Computed values

| formula | symmetry | system | functional | remark | result |
|---|---|---|---|---|---|
| ordered W₀.₇₅Mo₀.₂₅Se₂ | Pmm2, orthorhombic | (010) biaxial strain, ε = +0.75% | PBE+D3(BJ) | - | a-axis length 3.302 Å; b lattice parameter 12.72 Å; lattice parameter c 5.720 Å; theoretical density 8.844 g cm⁻³; average nearest-neighbor distance 2.536 Å; shortest Se nearest-neighbour distance 2.531 Å |
| Sn2GeSiO8 | Pm | - | rigid-ion Morse (force field) | - | volume per atom 10.4 Å3/atom |
| Ag₃PTe₄ | I4̄2m, tetragonal | - | DFT-r2SCAN | doubtful: the gap is so narrow that the bands may be crossed or inverted | calculated minimum direct band gap 0.129 eV |
| AgCu₂Co | P6̄m2, hexagonal | with the lattice vectors of AgCu₂Al | RPBE | - | calculated E_gap 0.00 eV |